First-principles data

When CoRhNi2Cu3 (P21/m) is calculated with PET-OMat-S (machine-learned potential), the shear modulus (VRH average) is 72.88 GPa, the Hill Young's modulus E<sub>H</sub> is 188.3 GPa, the highest Gamma-point phonon wavenumber of the calculated cell is 279.4 cm-1, the energy relative to the composition-weighted average of Co<sub>2</sub>Ni<sub>2</sub>Cu<sub>3</sub> and Rh<sub>2</sub>Ni<sub>2</sub>Cu<sub>3</sub> in their R-3m forms is -2.980 meV per atom, the Hill-averaged Poisson ratio is 0.292 and the polycrystalline longitudinal sound velocity is 5.119 km s⁻¹. When As<sub>2</sub>BaCdSr (Cmc2<sub>1</sub>) is calculated with PET-OMat-S (machine-learned potential), the shear modulus (VRH average) is 22.45 GPa, the Hill Young's modulus E<sub>H</sub> is 55.67 GPa, the Hill-averaged Poisson ratio is 0.240, the polycrystalline longitudinal sound velocity is 3.562 km s⁻¹, the polycrystalline transverse sound velocity is 2.084 km s⁻¹ and the Θ<sub>D</sub> (elastic) is 218.3 K. We ran PBEsol on SrCaAuP (Cm) (remark: doubtful: it relaxed to a cell whose proportions differ from the given one's by over 8%) and found that its shear modulus (VRH average) is 12.97 GPa, its Hill Young's modulus E<sub>H</sub> is 34.43 GPa, its highest Gamma-point phonon wavenumber of the calculated cell is 270.0 cm-1, its energy relative to the composition-weighted average of Sr<sub>2</sub>AuP and Ca<sub>2</sub>AuP in their R3m forms is 10.68 meV per atom, its Hill-averaged Poisson ratio is 0.327 and its polycrystalline longitudinal sound velocity is 3.093 km s⁻¹. We ran PET-MAD-S 1.6+D3(BJ) (machine-learned potential) on Ag<sub>2</sub>BaF<sub>12</sub> (P-4m2) and found that its shear modulus (VRH average) is 9.30 GPa, its Hill Young's modulus E<sub>H</sub> is 24.59 GPa, its C<sub>11</sub> is 30.92 GPa, its C<sub>12</sub> is 20.56 GPa, its C<sub>13</sub> is 15.73 GPa and its C<sub>33</sub> is 41.48 GPa. When Ag<sub>2</sub>Cu<sub>7</sub> (I4/mmm) is calculated with MEAM (force field) (remark: doubtful: it relaxed to a cell whose proportions differ from the given one's by over 8%), the shear modulus (VRH average) is 51.39 GPa, the Hill Young's modulus E<sub>H</sub> is 136.8 GPa, the C<sub>11</sub> is 220.7 GPa, the C<sub>12</sub> is 79.87 GPa, the C<sub>13</sub> is 114.9 GPa and the C<sub>33</sub> is 159.6 GPa. When InAlPSb (P2221) is calculated with LC-ωPBE, the shear modulus (VRH average) is 39.78 GPa, the Hill Young's modulus E<sub>H</sub> is 101.8 GPa, the Hill-averaged Poisson ratio is 0.279 and the calculated Vickers hardness (empirical relation) is 6.007 GPa. When AgTlS2 (C2/m) is calculated with PET-MAD-S 1.6 (machine-learned potential), the shear modulus (VRH average) is 13.93 GPa, the Hill Young's modulus E<sub>H</sub> is 39.12 GPa, the Hill-averaged Poisson ratio is 0.405, the polycrystalline longitudinal sound velocity is 3.403 km s⁻¹, the polycrystalline transverse sound velocity is 1.362 km s⁻¹ and the Θ<sub>D</sub> (elastic) is 167.0 K. When Co<sub>5</sub>Mn<sub>4</sub>Ni (P4/mmm) is calculated with PET-OMat-S (machine-learned potential), the shear modulus (VRH average) is 78.33 GPa, the Hill Young's modulus E<sub>H</sub> is 203.3 GPa, the C<sub>11</sub> is 229.0 GPa, the C<sub>12</sub> is 141.8 GPa, the C<sub>13</sub> is 137.5 GPa and the C<sub>33</sub> is 215.1 GPa. When Y8Cu5AuZn2 (I4/mmm) is calculated with MACE-MPA-0 (machine-learned potential), the shear modulus (VRH average) is 34.43 GPa, the Hill Young's modulus E<sub>H</sub> is 88.46 GPa, the highest Gamma-point phonon wavenumber of the calculated cell is 144.2 cm-1, the energy relative to the composition-weighted average of Y<sub>4</sub>Au<sub>3</sub>Zn and Y<sub>4</sub>Cu<sub>3</sub>Zn in their P4/mmm forms is 1.778 meV per atom, the Hill-averaged Poisson ratio is 0.285 and the polycrystalline longitudinal sound velocity is 4.231 km s⁻¹. We ran PET-OMAD-S (machine-learned potential) on Y2VRh3 (R-3m) and found that its shear modulus (VRH average) is 50.26 GPa, its Hill Young's modulus E<sub>H</sub> is 135.2 GPa, its C<sub>11</sub> is 235.9 GPa, its C<sub>12</sub> is 80.99 GPa, its C<sub>13</sub> is 107.0 GPa and its C<sub>33</sub> is 253.3 GPa. We ran EAM (force field) on CoFe<sub>2</sub>Ni<sub>2</sub> (R-3m) and found that its shear modulus (VRH average) is 53.98 GPa, its Hill Young's modulus E<sub>H</sub> is 144.8 GPa, its C<sub>11</sub> is 270.4 GPa, its C<sub>12</sub> is 109.8 GPa, its C<sub>13</sub> is 78.14 GPa and its C<sub>33</sub> is 297.7 GPa. We ran PET-MAD-S 1.6 (machine-learned potential) on MoTa<sub>2</sub>Ti (Immm) and found that its shear modulus (VRH average) is 59.95 GPa, its Hill Young's modulus E<sub>H</sub> is 159.5 GPa, its Hill-averaged Poisson ratio is 0.330, its polycrystalline longitudinal sound velocity is 4.420 km s⁻¹, its polycrystalline transverse sound velocity is 2.225 km s⁻¹ and its Θ<sub>D</sub> (elastic) is 287.0 K. When CdHgSe<sub>2</sub>Te<sub>2</sub>Zn<sub>2</sub> (C2) is calculated with Stillinger-Weber (force field), the shear modulus (VRH average) is 25.04 GPa, the Hill Young's modulus E<sub>H</sub> is 65.77 GPa, the highest Gamma-point phonon wavenumber of the calculated cell is 300.6 cm-1, the energy relative to the composition-weighted average of Zn<sub>2</sub>CdHgSe<sub>4</sub> and Zn<sub>2</sub>CdHgTe<sub>4</sub> in their I-42m forms is 7.716 meV per atom, the Hill-averaged Poisson ratio is 0.313 and the polycrystalline longitudinal sound velocity is 3.811 km s⁻¹. We ran MACE-MPA-0 (machine-learned potential) on K2Y2Si2SeS7 (P1) and found that its shear modulus (VRH average) is 12.75 GPa, its Hill Young's modulus E<sub>H</sub> is 32.49 GPa, its highest Gamma-point phonon wavenumber of the calculated cell is 538.7 cm-1, its energy relative to the composition-weighted average of KYSiS<sub>4</sub> and KYSiSe<sub>4</sub> in their P21 forms is 6.567 meV per atom, its Hill-averaged Poisson ratio is 0.274 and its polycrystalline longitudinal sound velocity is 3.825 km s⁻¹. When Cd<sub>4</sub>Mg<sub>2</sub>Se<sub>5</sub>Te (Cm) is calculated with PET-OMAD-S (machine-learned potential), the shear modulus (VRH average) is 13.27 GPa, the Hill Young's modulus E<sub>H</sub> is 36.39 GPa, the Hill-averaged Poisson ratio is 0.371, the polycrystalline longitudinal sound velocity is 3.615 km s⁻¹, the polycrystalline transverse sound velocity is 1.637 km s⁻¹ and the Θ<sub>D</sub> (elastic) is 179.9 K. We ran PET-OMAD-S+D3(BJ) (machine-learned potential) on Ir<sub>8</sub>S<sub>7</sub>Te<sub>5</sub> (P1) and found that its shear modulus (VRH average) is 61.84 GPa, its Hill Young's modulus E<sub>H</sub> is 165.1 GPa, its highest Gamma-point phonon wavenumber of the calculated cell is 387.6 cm-1, its energy relative to the composition-weighted average of Ir<sub>2</sub>S<sub>3</sub> and Ir<sub>2</sub>Te<sub>3</sub> in their Pbcn forms is 211.9 meV per atom, its Hill-averaged Poisson ratio is 0.335 and its polycrystalline longitudinal sound velocity is 4.751 km s⁻¹. When Cl<sub>6</sub>InNiRb (P312) is calculated with PBEsol, the shear modulus (VRH average) is 8.91 GPa, the Hill Young's modulus E<sub>H</sub> is 23.26 GPa, the C<sub>11</sub> is 43.74 GPa, the C<sub>12</sub> is 18.49 GPa, the C<sub>13</sub> is 12.29 GPa and the C<sub>33</sub> is 20.96 GPa. We ran PET-OMat-S (machine-learned potential) on Zr2AuAl2 (P4/mbm) and found that its shear modulus (VRH average) is 77.34 GPa, its Hill Young's modulus E<sub>H</sub> is 188.0 GPa, its C<sub>11</sub> is 201.8 GPa, its C<sub>12</sub> is 77.20 GPa, its C<sub>13</sub> is 66.94 GPa and its C<sub>33</sub> is 170.4 GPa. We ran SevenNet-0 (machine-learned potential) on SrPtO3 (R-3) and found that its shear modulus (VRH average) is 14.22 GPa, its Hill Young's modulus E<sub>H</sub> is 40.82 GPa, its C<sub>11</sub> is 142.6 GPa, its C<sub>12</sub> is 137.3 GPa, its C<sub>13</sub> is 70.61 GPa and its C<sub>33</sub> is 131.1 GPa. When Mo<sub>6</sub>V (R-3m) is calculated with SevenNet-l3i5 (machine-learned potential), the shear modulus (VRH average) is 40.42 GPa, the Hill Young's modulus E<sub>H</sub> is 115.2 GPa, the C<sub>11</sub> is 307.7 GPa, the C<sub>12</sub> is 228.4 GPa, the C<sub>13</sub> is 235.6 GPa and the C<sub>33</sub> is 300.2 GPa. We ran SevenNet-0 (machine-learned potential) on CuFe<sub>2</sub>ScZr<sub>2</sub> (I4mm) and found that its shear modulus (VRH average) is 5.80 GPa, its Hill Young's modulus E<sub>H</sub> is 17.14 GPa, its highest Gamma-point phonon wavenumber of the calculated cell is 225.2 cm-1, its energy relative to the composition-weighted average of Sc<sub>3</sub>Fe<sub>2</sub>Cu and Zr<sub>3</sub>Fe<sub>2</sub>Cu in their P4/mmm forms is -17.82 meV per atom and its Hill-averaged Poisson ratio is 0.477. We ran SevenNet-0 (machine-learned potential) on Cd8S2O3SeTe2 (Pmm2) (remark: doubtful: it relaxed to a cell whose proportions differ from the given one's by over 8%) and found that its shear modulus (VRH average) is 9.50 GPa, its Hill Young's modulus E<sub>H</sub> is 27.01 GPa, its highest Gamma-point phonon wavenumber of the calculated cell is 335.0 cm-1, its Hill-averaged Poisson ratio is 0.421, its polycrystalline longitudinal sound velocity is 3.535 km s⁻¹ and its polycrystalline transverse sound velocity is 1.303 km s⁻¹. We ran PBEsol on AlAu<sub>2</sub>Cu<sub>2</sub>Ga<sub>3</sub>Zr<sub>4</sub> (Cmm2) and found that its shear modulus (VRH average) is 56.76 GPa, its Hill Young's modulus E<sub>H</sub> is 147.9 GPa, its highest Gamma-point phonon wavenumber of the calculated cell is 312.0 cm-1, its energy relative to the composition-weighted average of Zr<sub>4</sub>Au<sub>4</sub>AlGa<sub>3</sub> and Zr<sub>4</sub>Cu<sub>4</sub>AlGa<sub>3</sub> in their P-43m forms is 13.32 meV per atom, its Hill-averaged Poisson ratio is 0.303 and its polycrystalline longitudinal sound velocity is 4.933 km s⁻¹. When SrCa2O3 (P-3m1) is calculated with MACE-MPA-0+D3(BJ) (machine-learned potential), the shear modulus (VRH average) is 72.70 GPa, the Hill Young's modulus E<sub>H</sub> is 177.6 GPa, the C<sub>11</sub> is 202.9 GPa, the C<sub>12</sub> is 60.18 GPa, the C<sub>13</sub> is 58.22 GPa and the C<sub>33</sub> is 197.5 GPa. We ran PET-OMAD-S (machine-learned potential) on AsLa<sub>4</sub>PTe<sub>2</sub> (Pmm2) and found that its shear modulus (VRH average) is 24.37 GPa, its Hill Young's modulus E<sub>H</sub> is 64.66 GPa, its highest Gamma-point phonon wavenumber of the calculated cell is 239.5 cm-1, its energy relative to the composition-weighted average of La<sub>2</sub>AsTe and La<sub>2</sub>PTe in their Pmmn forms is 0.715 meV per atom, its Hill-averaged Poisson ratio is 0.327 and its polycrystalline longitudinal sound velocity is 3.885 km s⁻¹. When Ag<sub>6</sub>Cu<sub>3</sub>Pd<sub>3</sub>Sn<sub>4</sub> (Cm) is calculated with SevenNet-0 (machine-learned potential), the shear modulus (VRH average) is 16.73 GPa, the Hill Young's modulus E<sub>H</sub> is 47.44 GPa, the highest Gamma-point phonon wavenumber of the calculated cell is 172.9 cm-1, the energy relative to the composition-weighted average of Cu<sub>3</sub>Ag<sub>3</sub>Sn<sub>2</sub> and Ag<sub>3</sub>Pd<sub>3</sub>Sn<sub>2</sub> in their Pmm2 forms is -18.84 meV per atom, the Hill-averaged Poisson ratio is 0.418 and the polycrystalline longitudinal sound velocity is 3.486 km s⁻¹. When S<sub>2</sub>Te<sub>3</sub>Zn<sub>5</sub> (I-4m2) is calculated with PET-OMat-S (machine-learned potential), the shear modulus (VRH average) is 25.59 GPa, the Hill Young's modulus E<sub>H</sub> is 65.78 GPa, the C<sub>11</sub> is 94.10 GPa, the C<sub>12</sub> is 21.69 GPa, the C<sub>13</sub> is 39.37 GPa and the C<sub>33</sub> is 70.11 GPa. We ran PET-OMat-S (machine-learned potential) on MnPd4 (I4/m) (remark: not the ground state) and found that its shear modulus (VRH average) is 47.84 GPa, its Hill Young's modulus E<sub>H</sub> is 127.2 GPa, its C<sub>11</sub> is 171.7 GPa, its C<sub>12</sub> is 81.46 GPa, its C<sub>13</sub> is 111.1 GPa and its C<sub>33</sub> is 174.7 GPa. When CaGe<sub>4</sub>MgO<sub>10</sub> (Pmc2<sub>1</sub>) is calculated with rigid-ion Morse (force field), the shear modulus (VRH average) is 77.37 GPa, the Hill Young's modulus E<sub>H</sub> is 201.2 GPa, the highest Gamma-point phonon wavenumber of the calculated cell is 939.2 cm-1, the energy relative to the composition-weighted average of CaGe<sub>2</sub>O<sub>5</sub> and MgGe<sub>2</sub>O<sub>5</sub> in their Pbam forms is 4.822 meV per atom, the Hill-averaged Poisson ratio is 0.301 and the polycrystalline longitudinal sound velocity is 7.379 km s⁻¹. We ran EAM (force field) on Ag<sub>3</sub>Au<sub>2</sub>Mg<sub>2</sub>Pd<sub>5</sub> (Cm) and found that its shear modulus (VRH average) is 29.19 GPa, its Hill Young's modulus E<sub>H</sub> is 80.96 GPa, its highest Gamma-point phonon wavenumber of the calculated cell is 319.8 cm-1, its energy relative to the composition-weighted average of Mg<sub>2</sub>Pd<sub>5</sub>Au<sub>5</sub> and Mg<sub>2</sub>Pd<sub>5</sub>Ag<sub>5</sub> in their C2/m forms is 14.10 meV per atom, its Hill-averaged Poisson ratio is 0.387 and its polycrystalline longitudinal sound velocity is 3.815 km s⁻¹. We ran PET-OMat-S (machine-learned potential) on Pb<sub>5</sub>S<sub>2</sub>Se<sub>4</sub>Sn (P2/m) and found that its shear modulus (VRH average) is 23.68 GPa, its Hill Young's modulus E<sub>H</sub> is 61.01 GPa, its highest Gamma-point phonon wavenumber of the calculated cell is 184.3 cm-1, its energy relative to the composition-weighted average of Pb<sub>5</sub>SnS<sub>6</sub> and Pb<sub>5</sub>SnSe<sub>6</sub> in their P2/m forms is 10.05 meV per atom, its Hill-averaged Poisson ratio is 0.288 and its polycrystalline longitudinal sound velocity is 3.281 km s⁻¹. When Hf<sub>2</sub>MgSb<sub>8</sub>Sr<sub>3</sub>Zr<sub>2</sub> (C2/m) is calculated with PET-OMat-S (machine-learned potential), the shear modulus (VRH average) is 22.60 GPa, the Hill Young's modulus E<sub>H</sub> is 59.03 GPa, the highest Gamma-point phonon wavenumber of the calculated cell is 175.6 cm-1, the energy relative to the composition-weighted average of Mg<sub>2</sub>HfZrSb<sub>4</sub> and Sr<sub>2</sub>HfZrSb<sub>4</sub> in their P2/m forms is 20.05 meV per atom, the Hill-averaged Poisson ratio is 0.306 and the polycrystalline longitudinal sound velocity is 3.563 km s⁻¹.